DFT-r2SCAN run on Mo3Al (Pm-3n), interstitial He, most stable site, He next to 3 Mo and 2 Al finished: minimum He-Mo distance = 1.90 angstrom, minimum He-Al distance = 2.27 angstrom, shortest distance from He to any Mo site of the undistorted host lattice = 1.75 angstrom
DFT-PBEsol run on Sn diffusion along the (11-21)[1-100] symmetric tilt grain boundary in hcp Ru (remark: the same calculation in r2SCAN missed its lab check) finished: Q ∥ [11̄00] (incl. any defect formation) = 3.41 eV, Q ∥ [112̄6̄] (incl. any defect formation) = 3.41 eV, minimum activation energy over directions, referenced to bulk diffusion = -1.65 eV, activation energy in the easiest direction minus the bulk value, plus the segregation energy = -2.20 eV
RPBE on r2SCAN geometries run on Pd substituted at the W position in non-crystalline W₄N, averaged over sites (remark: not checked against measurements; a learned potential made the glass) finished: site-substitution energy against elemental bulk Pd and W = 0.29 eV
DFT-r2SCAN run on non-crystalline In–Ga–Zn oxide with [In]:[Ga]:[Zn] = 2:1:1, O atom (bonded to 1 In and 2 Ga; 3.15 Å from the defect) at an O vacancy with one H 3.4 Å away (charge -1; as H on metal; the missing O was bonded to 3 In and 1 Zn; the metals nearest to the vacant site are Ga at 1.6 Å, In at 1.7 Å, In at 2.4 Å, Zn at 3.0 Å and In at 3.6 Å) (remark: such values missed their lab check; a learned potential made the glass; metals trap two of the electrons, and in HSE06 such forms are almost never as stable as charge +1; the sign means little, as η is near 1) finished: nuclear quadrupole coupling constant C_Q of ¹⁷O = -4.77 MHz, η (EFG) = 0.96
r2SCAN molecular dynamics run on aluminium arsenide (AlAs) (F4̄3m, no. 216), lattice Al atom given an initial recoil energy, [-1 0.15 0.55] recoil in a 144-atom cell at 0 K, 4-fold As coordination, launched 46° from the vector to a bonded neighbour, initial line of flight passing 1.1 Å from the As atom 4.6 Å ahead (remark: not checked against measurements) finished: excess energy of the relaxed damaged cell over the undamaged cell following a recoil of 29.7 eV = 11.86 eV
DFT-PBEsol run on C replacing N in the TiN(001) / a-Al₂O₃ / TiN(001) stack with 5.2 O atoms per nm² in excess, outermost electrode layer at interface 1, site coordinated by 5 Ti, 8.6×10¹³ cm⁻² (remark: one site in one model) finished: Bader charge on C = -1.62 e
G0W0 from r2SCAN + r2SCAN relaxation energies run on Ga7AlAs8 (F-43m), Zr on Ga's site, an ordered alloy, on the 24g site with 4 As neighbours at a mean 2.46 Å (remark: spin-orbit coupling matters here, and is left out; less sure for a partly filled d or f shell; not converged with the cell's size; not checked against measurements) finished: ε(+/0) − Ev = 1.27 eV
HSE06-D3(BJ)//r2SCAN+rVV10 run on Si(100)-2×1 with the dangling bond of every dimer atom saturated by one Br, etch step (*Si)2(*SiBr)SiBr + MeOH(g) → (*Si)2(*SiBr)Si(OCH3) + HBr(g) (MeOH replacing Br), in-plane cell area of 1.18 nm² (remark: not checked against measurements) finished: adsorption energy E_ads before reaction (negative = exothermic) = -0.22 eV, energy of reaction for infinitely separated reactants and products = 0.25 eV, final-state energy relative to the separated reactants (products still adsorbed) = 0.01 eV, desorption energy E_des of the volatile product = 0.24 eV
HSE06 + one-dimensional multiphonon theory run on β-Ga2O3 (C2/m), interstitial H next to interstitial O, net spin 1 μB at charge +2 and 0 μB at charge +1 (remark: the pair isn't bound at some charges; other routes probably dominate; such values missed their lab check badly, and real capture can be far faster) finished: electron capture cross-section σn at 300 K via direct multiphonon emission, defect charge q = +2 before capture = 2.4e-19 cm², electron capture cross-section σn at 150 K via direct multiphonon emission, defect charge q = +2 before capture = 2.1e-20 cm², electron capture cross-section σn at 450 K via direct multiphonon emission, defect charge q = +2 before capture = 1.5e-18 cm², Cn (300 K, direct multiphonon capture, defect charge q = +2 before capture) = 5.3e-12 cm³/s, Ea of the electron capture cross section around 300 K, defect initially in charge state +2 = 0.12 eV
DFT-HSE06 run on interstitial O near the interface of HfO2/SiO2 on Si(110), 3.5 Å into the amorphous HfO2 from interface 3, the second interface of SiO2 with HfO2, bonded to 1 Hf + 1 Si at charge 0, bonded to 2 Hf + 1 Si at charge -2 (remark: one site in one model; its depth differs with its charge) finished: spin-only total magnetic moment of the supercell, charge state -2 = 0.00 μB, length of the shortest bond formed by the O atom, with Si, charge state -2 = 1.894 angstrom, intrinsic atomic orbital charge, O atom, q = -2 = -0.85 e
r2SCAN on r2SCAN+rVV10 geometries run on bare Al(111), reacted GaEt3 (split into C4H10Ga (on Al) and C2H5 (on Al)), coverage 0.91 per nm² (remark: other products may be lower) finished: Φ (with adsorbate) = 3.98 eV
HSE06 on r2SCAN geometries run on amorphous In-Ga-O with In:Ga = 1:2, O atom (bonded to 2 In and 2 Ga; 2.90 Å from the defect) at an O vacancy (charge 0; the missing O was bonded to 3 Ga; nearest metals Ga at 1.5 Å, Ga at 1.5 Å, Ga at 2.4 Å, Ga at 3.0 Å and Ga at 3.0 Å) (remark: such values missed their lab check; a learned potential made the glass) finished: nuclear quadrupole coupling constant C_Q of ¹⁷O = 1.04 MHz
r2SCAN with HSE06 band edges + a polaron self-interaction correction run on yttrium aluminum garnet (Y₃Al₅O₁₂), Sc_Y defect, growth conditions chosen to minimise the dopant's formation energy, chemical potentials of -8.01 eV (Sc) and -8.43 eV (Y) referenced to the elements (remark: not checked against measurements) finished: formation energy (charge +1, Fermi level at VBM) = -0.63 eV
LAK on r2SCAN geometries run on amorphous In-Ga-O with In:Ga = 2:1, In atom (bonded to 6 O at 2.06 to 2.26 Å), melt-quench model no. 3, without defects (remark: such values missed their lab check, which had only other elements; a learned potential made the glass) finished: ¹¹⁵In quadrupolar coupling constant C_Q = -186 MHz
DFT-HSE06 run on ordered Hf₀.₅Zr₀.₅O₂ (Pc, no. 7), Si_Hf-Oᵢ associate, polar orthorhombic phase, Hf and Zr in alternate (001) planes, charge -1, spin 1/2, about C1 symmetry, nucleus: O with 1 Si at 1.76 Å, 1 Hf at 2.18 Å and 1 Zr at 2.37 Å, 2.49 Å from the atom with the most spin (remark: this charge is never the stable one) finished: Np↑ − Np↓ in the atom's PAW sphere = 0.031 electrons
rev-vdW-DF2 run on SiClI₃ on a tetragonal MoSi₂(110) surface terminated by both Mo and Si atoms (remark: this method missed its lab check on binding energies) finished: ΔG of adsorption at 200 °C and a pressure of 10 Pa, harmonic adsorbate model = -1.78 eV, ΔG of adsorption at 300 °C and a pressure of 10 Pa, harmonic adsorbate model = -1.51 eV, ΔG of adsorption at 400 °C and a pressure of 10 Pa, harmonic adsorbate model = -1.24 eV
harmonic transition-state theory on rev-vdW-DF2 run on hydrogen transfer from adsorbed HCO to the Si-terminated HfSi(210) surface (b < c < a setting) to form adsorbed CO (remark: this method missed its lab check on barriers) finished: log10 k_fwd (s⁻¹) at 200 °C = 7.9, log10 k_fwd (s⁻¹) at 300 °C = 8.9, log10 k_fwd (s⁻¹) at 400 °C = 9.6, log10(k_rev/s⁻¹) at 300 °C, per site at unit coverages = 9.6
ωB97M-V/C-PCM//B3LYP-D4 run on Sc–O bond cleavage in ScCl₂(H₂O)-OSc(OH)₂(H₂O) (a cluster model of Sc₂O₃) by HF together with H₃O⁺ in aqueous solution, 3 extra explicit H2O, [preassociated etchant] = 1 M, via initial coordination of the entering group to the metal (remark: this method missed its lab check; the metal has fewer neighbors than in many solids, so may react far more easily than its film; the metal may hold too few waters; ωB97M-V's barriers on metals are below measured ones; forms with a further bridge, which can be much lower, were left out) finished: free energy of activation ΔG_act (25 °C, max. rise from reactants or any prior minimum) = 35.7 kJ/mol, log10 of the reaction rate per bond in 1/s from the Eyring equation at 25 °C with the preassociated etchant complex at 1 M = 6.5
DFT-r2SCAN run on silicon vacancy (V_Si) in the vicinity of the Si(001)-Al₂O₃ interface, 3.0 Å into the Si from interface 2, the lower (001) face of Si against Al2O3, at a site bonded to 4 Si (remark: one site in one model; includes a wider rearrangement of the stack; the same calculation in HSE06 missed its lab check) finished: thermodynamic charge-state transition energy (-1/-2) from the top of the silicon valence band = 0.60 eV
PBEsol on HSE06 geometries run on zinc-blende GaAs (F-43m), O on As's site next to Sn on Ga's site, charge +1, spin 1/2, about C3v symmetry, nucleus: Ga with 4 As at 2.45 to 2.46 Å, 8.11 Å from the atom with the most spin, mean of 3 alike (remark: this charge is never the stable one) finished: ∫(ρ↑ − ρ↓) dV over the atom's Voronoi cell = 0.006 electrons
LAK on r2SCAN geometries run on amorphous In-Ga-Zn oxide (In:Ga:Zn = 3:1:1), O atom (bonded to 4 In; 3.41 Å from the defect) at an O vacancy (charge +2; the missing O was bonded to 2 In and 1 Ga; nearest metals Ga at 1.8 Å, In at 2.0 Å, In at 2.5 Å, In at 3.4 Å and Zn at 3.5 Å) (remark: such values missed their lab check; a learned potential made the glass; includes a lasting rearrangement of the glass; the sign means little, as η is near 1) finished: nuclear quadrupole coupling constant C_Q of ¹⁷O = -1.00 MHz
RPBE run on LiF (Fm-3m), in shear on (111) along [11-2], other stresses relaxed (remark: not checked against measurements; in r2SCAN an instability sets in before the peak) finished: engineering shear strain at peak shear stress = 35 %
HSE06//r2SCAN+rVV10 run on initially bare rutile SnO2(110), after adsorbing 9.3 H per nm², removal of one surface atom as H2O(g), 1.29 nm² cell (remark: not checked against measurements; a rebuilt layer, which a real surface needn't reach; an upper bound; sensitive to the slab's thickness) finished: energy required for removal at the least strongly held site found, any ligands being taken from the surface = 0.55 eV
rev-vdW-DF2 run on amorphous InGaZnO₄ with a surface OH density of 6.9 nm⁻², band of the bend of OH bonded to Ga and In (mixed with the bend of OH bonded to Ga; the lower in wavenumber of 2 such; one mode per cell) at the reacting site after the step O-AlCl2* + H2O → O-AlCl(OH)* + HCl (earlier: AlCl3 monomer binds at O-H and loses Cl as HCl), simulation cell of 1.2 nm² (remark: such values missed their lab check in r2SCAN+rVV10; one small patch, and a learned potential made the glass; the product may have lower forms) finished: harmonic frequency = 875 cm-1
r2SCAN on r2SCAN+rVV10 geometries run on Ir(111), with a quarter layer of O in fcc hollows (2×2), Cl atom (in Cl4Mo; bonded to Mo) of reacted MoCl5 (split into Cl4Mo (on Ir and O) and Cl (on Ir)), coverage 0.98 per nm² (remark: other products may be lower) finished: atoms-in-molecules (AIM) charge on Cl in the ground state = -0.46 e, q_Bader(Cl) with the core hole (hole charge included) = 0.05 e, gain in QTAIM electron population of the adsorbate due to the core hole (exaggerates the charge transfer) = 0.89
DFT-r2SCAN run on tantalum(III) nitride (TaN) (P6̄m2, no. 187), Rh_Ta defect finished: QTAIM atomic charge q(Rh) = 0.03 e, atomic magnetic moment of rhodium = 0 μB, defect relaxation volume = 0.4 Å³, minimum Rh-N distance = 2.16 angstrom, minimum Rh-Ta distance = 2.58 angstrom
DFT-r2SCAN run on La,H-codoped polar orthorhombic Hf₀.₅Zr₀.₅O₂ (Pca2₁) with La on 6.25% of cation sites and H on 3.12% of anion sites, zero stress, single Hf₁₅Zr₁₅La₂O₆₂H₂ SQS, homogeneous polarization switching via Pbcm, O ions crossing the cation planes (remark: not checked against measurements) finished: switching barrier Eb = 150.5 meV per formula unit, energy of the switched state referenced to the as-built state, dopants staying on the same sites = 1.2 meV per formula unit, Ps = ΔP/2 along the c axis = 66.9 μC/cm²
r2SCAN+rVV10 on rev-vdW-DF2 geometries run on bare (111)-oriented palladium surface, ordered monolayer of the carboxylic acid C11H5F17O2 (R-COOH → RCOO* + ½ H2, R = 1H,1H,2H,2H-perfluorodecyl), Γ = 3.05 molecules nm⁻², 1/cell (remark: not checked against measurements; r2SCAN+rVV10's magnetism here may be an artefact) finished: energy change per molecule on reaction of the gas with the uncoated surface (negative if energy is released) = -1.34 eV, bare-substrate work function = 5.34 eV
optB88-vdW//rev-vdW-DF2 run on AlH(CH₃)₂* → Al(CH₃)₂* + H* over Al-terminated Al₃Ti(110) in the presence of 3.6 N(CH₃)₂ per nm², A = 1.4 nm² (remark: the same calculation in rev-vdW-DF2 missed its lab check on clean surfaces' barriers; the layer rearranges into a higher form than its reference, and a lower one may exist; an adsorbed state may be short-lived; only an estimate, as no saddle converged) finished: reverse reaction barrier with respect to separately adsorbed products = 0.11 eV
PBE0-D3(BJ)//ωB97X-D3(BJ) run on ZnCl₂ + Si₂Cl₆ → Zn(SiCl₃)Cl + SiCl₄ (silylation, gas phase) (remark: not checked against measurements) finished: heat of reaction ΔH at 298 K = 1.8 kJ/mol
HSE06-D3(BJ)//r2SCAN+rVV10 run on HfF4(100), ligand transfer F* + SiBr4 → Br* + SiFBr3, which hands Br to a top Hf atom (originally bonded to 6 F), 1.52 nm² cell (remark: r2SCAN+rVV10 missed its lab check on barriers; a more strongly bound state lies off this path; the product has a lower form) finished: overall barrier including desorption (largest rise from any state to a later one) = 0.85 eV
transition-state theory on r2SCAN+rVV10 run on hydroxylated h-La₂O₃(0001) with 10.0 OH/nm², reaction O-TiCl3* + H2O → O-TiCl2(OH)* + HCl (co-reactant's ligand exchange; following O-H* + TiCl4 → O-TiCl3* + HCl; the grafted Ti is bonded to one O and two OH of the surface), surface supercell of 1.20 nm² (remark: this method missed its lab check on barriers; the barrier may be largely the molecule's release from another site; the products lie above the transition state) finished: log10 k_ads→TS (k in s⁻¹) at 400 °C = 7.3